First-principles data

monoclinic lanthanum bismuth oxide (LaBiO4) (space group P2_1/c) by r2SCAN -> average Bader charge of La 2.22 e, average Bader charge of Bi 2.61 e, average Bader charge of O -1.21 e
monoclinic Ca-Ir-Pt compound Ca8IrPt2 (space group Cm), Mössbauer signal from 193Ir nuclei by r2SCAN -> δ_IS (Ir, rel. to Ir metal) 2.30 mm/s